DFT results

Formula; Space group; Case; Functional; me* [m_e]
ordered LiGa₀.₅Al₀.₅O₂; C2/m; under biaxial strain of +1.5% in the (010) plane; PBEsol; 0.46